When F-43m CuBr(110) on Fd-3m ZnCr2O4(110), fit 2 is calculated with r²SCAN+rVV10 with HSE06 band edges, the valence offset (film less substrate) is 1.33 eV and the conduction offset (film less substrate) is -0.735 eV. When a cubic MgAl2O4(111)/rhombohedral MgB9N(0001) junction is calculated with r²SCAN+rVV10 with HSE06 band edges, the valence offset (film less substrate) is -3.38 eV and the conduction offset (film less substrate) is 1.53 eV. We ran r²SCAN+rVV10 with HSE06 band edges on an orthorhombic Sr2PdO3(001)/TiO2(110) (P4_2/mnm) junction and found that its valence offset (film less substrate) is 1.99 eV and its conduction offset (film less substrate) is 0.643 eV. When a triclinic HfZrO4(001) [baddeleyite (001)]/orthorhombic Bi2TeO6(010) junction is calculated with r²SCAN+rVV10 with HSE06 band edges, the valence offset (film less substrate) is -0.434 eV and the conduction offset (film less substrate) is 1.97 eV.